| Compound | Space group | Case | Functional | Remark | Net spin on the atom (in its Voronoi cell) [electrons] |
|---|---|---|---|---|---|
| ZrHfO4 | No. 7 | La–W defect pair (La_Zr–W_Hf), polar orthorhombic phase, Hf and Zr in alternate (001) planes, charge -3, spin 1, about C1 symmetry, nucleus: La with 8 O at 2.22 to 2.65 Å, part of the defect, 3.66 Å from the atom with the most spin | PBEsol on HSE06 geometries | - | 0.015 |
| AlN | - | Ti-for-Al substitution (Ti_Al), charge 0, spin 1/2, about Cs symmetry, nucleus: Ti with 4 N at 1.96 to 2.06 Å, part of the defect and with the most spin | DD-PBE0 on HSE06 geometries | - | 0.869 |
| monoclinic HfO2 | - | Sn–Ta defect pair (Sn_Hf–Ta_Hf), charge 0, spin 1/2, about C1 symmetry, nucleus: O with 1 Ta at 2.10 Å, 2 Hf at 2.14 to 2.23 Å and 1 Sn at 2.41 Å, 2.41 Å from the atom with the most spin | r2SCAN on HSE06 geometries | this charge is never the stable one | 0.047 |
| m-ZrO2 | - | Ga–Hf defect pair (Ga_Zr–Hf_Zr), charge 0, spin 1/2, about C1 symmetry, nucleus: Hf with 7 O at 2.04 to 2.27 Å, part of the defect, 5.76 Å from the atom with the most spin | r2SCAN on HSE06 geometries | a lower, rearranged state exists | 0.000 |
| C-type Y2O3 | - | Ge–Ge defect pair (Ge_Y–Ge_Y), charge +1, spin 1/2, on the Y site with 6 O at a mean 2.28 Å and the Y site with 6 O at a mean 2.28 Å, about C1 symmetry, nucleus: Ge with 3 O at 1.82 to 1.89 Å, part of the defect and with the most spin | DD-PBE0 on HSE06 geometries | this charge is never the stable one | 0.499 |
| diamond cubic Si | Fd-3m | Pt on Si's site next to Se on Si's site, charge 0, spin 1, about C3v symmetry, nucleus: Si with 3 Si at 2.34 to 2.36 Å and 1 Se at 2.42 Å, 3.92 Å from the atom with the most spin, mean of 3 alike | DD-PBE0 on HSE06 geometries | the ground state is unsure; sensitive to the k-mesh | 0.018 |
| 4H-SiC | No. 186 | Re-for-Si substitution (Re_Si), 4H polytype, charge 0, spin 1/2, on the hexagonal site of Si, about Cs symmetry, nucleus: Si with 4 C at 1.88 to 1.90 Å, 3.1 Å from the atom with the most spin, mean of 2 alike | r2SCAN on HSE06 geometries | a mean over unlike nuclei or directions | 0.020 |
| alpha-quartz SiO2 | No. 154 | C–S defect pair (C_O–S_O), charge +1, spin 1/2, about C1 symmetry, nucleus: Si with 3 O at 1.60 to 1.64 Å and 1 C at 1.86 Å, 1.86 Å from the atom with the most spin | r2SCAN on HSE06 geometries | - | 0.010 |
| rutile (TiO2) | - | Pd-for-Ti substitution (Pd_Ti), charge +1, spin 1/2, about C1 symmetry, nucleus: Ti with 6 O at 1.80 to 2.16 Å, 2.16 Å from the atom with the most spin | DD-PBE0 on HSE06 geometries | a lower, rearranged state exists | -0.015 |
| hexagonal La2O3 | - | Ge–H defect pair (Ge_La–H_i), charge +1, spin 1/2, about Cs symmetry, nucleus: La with 7 O at 2.33 to 2.75 Å and 1 H at 2.88 Å, 4.03 Å from the atom with the most spin, mean of 2 alike | DD-PBE0 on HSE06 geometries | this charge is never the stable one | 0.005 |
| GaP | - | Si–Si defect pair (Si_Ga–Si_Ga), charge +1, spin 1/2, about C2v symmetry, nucleus: Ga with 4 P at 2.35 to 2.39 Å, 3.78 Å from the atom with the most spin, mean of 4 alike | DD-PBE0 on HSE06 geometries | - | 0.003 |
| rutile SnO2 | No. 136 | F–In defect pair (F_O–In_Sn), charge +1, spin 1/2, about Cs symmetry, nucleus: Sn with 6 O at 2.05 to 2.08 Å, 4.87 Å from the atom with the most spin, mean of 2 alike | hybrid DFT (HSE06) | - | 0.000 |
| diamond-cubic Ge | Fd-3m | interstitial vanadium (V, which isn't a vacancy), at the measured lattice, charge +2, spin 3/2, about Td symmetry, nucleus: V with 10 Ge at 2.58 to 2.86 Å, part of the defect and with the most spin | PBEsol on HSE06 geometries | - | 2.311 |
| zincblende SiGe | - | Mn-for-Si substitution (Mn_Si), an ordered alloy, charge 0, spin 3/2, about C3v symmetry, nucleus: Ge with 3 Si at 2.38 Å and 1 Mn at 2.45 Å, 2.45 Å from the atom with the most spin | DD-PBE0 on HSE06 geometries | may be spin-contaminated; sensitive to the k-mesh | 0.022 |
| alpha-Al2O3 | - | Si–Zr defect pair (Si_Al–Zr_Al), charge -1, spin 1/2, about C1 symmetry, nucleus: Zr with 6 O at 2.10 to 2.23 Å, part of the defect and with the most spin | PBEsol on HSE06 geometries | this charge is never the stable one | 0.538 |
| C | Fd-3m | Al on C's site next to B on C's site, charge -1, spin 1/2, about C3v symmetry, nucleus: C with 4 C at 1.53 to 1.55 Å, 2.57 Å from the atom with the most spin, mean of 6 alike | r2SCAN on HSE06 geometries | - | 0.005 |
| HfSiO4 | I41/amd | vacancy of Si, charge +2, spin 2, about Cs symmetry, nucleus: O with 1 O at 1.32 Å and 1 Hf at 2.27 Å, 6.44 Å from the atom with the most spin | r2SCAN on HSE06 geometries | a lower, rearranged state exists; the state is in doubt | 0.541 |